Ge9Si25P2 [Cm], far pair; r2SCAN meta-GGA; d$_{min}$(P–P) 4.546 Å